According to transition-state theory on rev-vdW-DF2//r2SCAN+rVV10, the reaction C2H5S* + H2 → C2H6S + H* at a full inhibitor layer of diethyl sulfide (bound by Et2S → C2H5S* + C2H5*; 2.5 per nm²) on bare ruthenium(0001) (1.57 nm² cell, gas at 10 Pa) (remark: r2SCAN+rVV10 missed its lab check on layers' densities and losses; the reference surface relaxed to a lower form) has a log10 of the backward rate constant (s⁻¹) at 250 °C of 12.9, an E_a for desorption of the gaseous product (Arrhenius, 250 °C) of 0.69 eV, a common logarithm of k_des in s⁻¹ for the volatile product at 250 °C of 11.0 and a log10 of the reactive sticking coefficient at 250 °C of -12.6.
According to transition-state theory on ωB97M-V//r2SCAN+rVV10, diethylzinc adsorbed on OH-terminated amorphous HfO2 (6.7 OH nm⁻²) (1.19 nm² cell) (remark: not checked against measurements; one patch of a glass that a learned potential made) has an activation energy of non-dissociative desorption at 250 °C (Arrhenius) of 1.01 eV, a log10 k_des (k_des in s⁻¹) for desorption of the intact molecule at 150 °C of 5.2, a log10 k_des (k_des in s⁻¹) for desorption of the intact molecule at 250 °C of 7.5, a log10 k_des (k_des in s⁻¹) for desorption of the intact molecule at 350 °C of 9.1 and a log10 k_des (k_des in s⁻¹) for desorption of the intact molecule at 450 °C of 10.1.